DFT results

| Compound | Symmetry | Case | Method | Remark | Result |
|---|---|---|---|---|---|
| GeSb2Te4 | - | sheet | DFT-PBEsol | doubtful | conduction band minimum below the vacuum level 4.94 eV |
| PtS2 | P-3m1 | freestanding sheet, 5L | DFT (LDA) | - | computed minimum vertical band gap 0.840 eV |
| ordered In0.2Ga0.8Sb | R3m | - | PET-OMAD-S+D3(BJ) (machine-learned potential) | - | cell volume per atom 28.6 Å³/atom |
| TaNb3P4 | C2 | - | DFT-r2SCAN | - | lattice parameter a 4.715 angstrom; cell parameter along the b axis 11.43 angstrom; c-axis lattice parameter 4.715 angstrom |